Simulation summary

| formula | space group | system | method | remark | engineering tensile strain at the peak stress [%] |
|---|---|---|---|---|---|
| La2O3 | P-3m1 | A-type structure, in tension along [2-1-10], other stresses relaxed | RPBE | not checked against measurements; in r2SCAN an instability sets in before the peak | 30 |